Simulation summary

When Ba₂CdAsP (space group Cmc2₁, No. 36) is calculated with r2SCAN+rVV10, the electron DOS mass mde is 0.21 mₑ, the conduction band effective density of states Nc at room temperature is 2.5e+18 cm⁻³, the spacing of the two lowest CBs is 0.62 eV, the hole mass is 0.51 mₑ, the mdh* is 0.56 mₑ and the 300 K effective density of valence-band states NV is 1.1e+19 cm⁻³.
When LiTlFe₂Br₈ (space group C2/m, No. 12) is calculated with r2SCAN+U+rVV10, the electron DOS mass mde is 15 mₑ, the conduction band effective density of states Nc at room temperature is 1.5e+21 cm⁻³, the CB1–CB2 separation within the CBM spin channel is 0.00 eV, the hole mass is 4.4 mₑ, the mdh* is 4.5 mₑ and the 300 K effective density of valence-band states NV is 2.4e+20 cm⁻³.
When MgNiFe₄O₈ (space group C2/m, No. 12) is calculated with r2SCAN+U, the electron DOS mass mde is 2.3 mₑ, the conduction band effective density of states Nc at room temperature is 8.5e+19 cm⁻³, the CB1–CB2 separation within the CBM spin channel is 0.35 eV, the energy of the opposite-spin conduction band minimum above the CBM is 0.64 eV, the hole mass is 1.5 mₑ and the mdh* is 0.96 mₑ.
We ran r2SCAN+rVV10 on Rb₂NiCrS₄ (space group Fddd, No. 70) and found that its electron DOS mass mde is 4.1 mₑ, its conduction band effective density of states Nc at room temperature is 2.1e+20 cm⁻³, its CB1–CB2 separation within the CBM spin channel is 0.00 eV, its energy of the opposite-spin conduction band minimum above the CBM is 0.31 eV, its hole mass is 2.0 mₑ and its mdh* is 2.5 mₑ.
When Na₃TcF₈ (space group Pm3̄m, No. 221) is calculated with r²SCAN, the electron DOS mass mde is 46 mₑ, the conduction band effective density of states Nc at room temperature is 7.9e+21 cm⁻³, the CB1–CB2 separation within the CBM spin channel is 0.00 eV, the mdh* is 42 mₑ, the 300 K effective density of valence-band states NV is 6.9e+21 cm⁻³ and the ΔE to next VB (same spin) is 0.00 eV.
When orthorhombic LiInSe₂ is calculated with r2SCAN+rVV10, the electron DOS mass mde is 0.26 mₑ, the conduction band effective density of states Nc at room temperature is 3.3e+18 cm⁻³, the spacing of the two lowest CBs is 0.68 eV, the hole mass is 1.3 mₑ, the mdh* is 1.7 mₑ and the 300 K effective density of valence-band states NV is 5.4e+19 cm⁻³.
We ran r²SCAN on Sr2(BO3)Br (space group P-3m1) and found that its electron DOS mass mde is 0.50 mₑ, its conduction band effective density of states Nc at room temperature is 8.8e+18 cm⁻³, its spacing of the two lowest CBs is 1.52 eV, its hole mass is 1.6 mₑ, its mdh* is 2.6 mₑ and its 300 K effective density of valence-band states NV is 1.1e+20 cm⁻³.
When K3Y(BO3)2 (space group P-3m1) is calculated with r²SCAN, the electron DOS mass mde is 0.60 mₑ, the conduction band effective density of states Nc at room temperature is 1.2e+19 cm⁻³, the spacing of the two lowest CBs is 2.03 eV, the hole mass is 2.0 mₑ, the mdh* is 3.6 mₑ and the 300 K effective density of valence-band states NV is 1.7e+20 cm⁻³.
We ran r²SCAN on Rb₂Sr₂NpO₆ (space group C2/m, No. 12) and found that its electron DOS mass mde is 11 mₑ, its conduction band effective density of states Nc at room temperature is 9.4e+20 cm⁻³, its CB1–CB2 separation within the CBM spin channel is 0.00 eV, its energy of the opposite-spin conduction band minimum above the CBM is 0.09 eV, its mdh* is 30 mₑ and its 300 K effective density of valence-band states NV is 4.2e+21 cm⁻³.
We ran r2SCAN+rVV10 on C₅H₇N₃O₄ (space group P1̄, No. 2) and found that its electron DOS mass mde is 12 mₑ, its conduction band effective density of states Nc at room temperature is 1e+21 cm⁻³, its spacing of the two lowest CBs is 0.00 eV, its hole mass is 25 mₑ, its mdh* is 21 mₑ and its 300 K effective density of valence-band states NV is 2.4e+21 cm⁻³.
We ran r²SCAN on NdBN₂ (space group R3̄c, No. 167) and found that its electron DOS mass mde is 1.1 mₑ, its conduction band effective density of states Nc at room temperature is 3.1e+19 cm⁻³, its spacing of the two lowest CBs is 0.00 eV, its hole mass is 1.3 mₑ, its mdh* is 3.6 mₑ and its 300 K effective density of valence-band states NV is 1.7e+20 cm⁻³.
When Y4Ga2O9 (space group Pbcn) is calculated with r²SCAN, the electron DOS mass mde is 0.41 mₑ, the conduction band effective density of states Nc at room temperature is 6.5e+18 cm⁻³, the spacing of the two lowest CBs is 1.01 eV, the hole mass is 2.9 mₑ, the mdh* is 6.8 mₑ and the 300 K effective density of valence-band states NV is 4.4e+20 cm⁻³.